DFT results

With rev-vdW-DF2, we obtain for Ni2B in I4/mcm (-2% biaxial strain in the (001) plane) an electronic density of states near the Fermi level (within about 0.2 eV) of 0.556 states/eV per atom.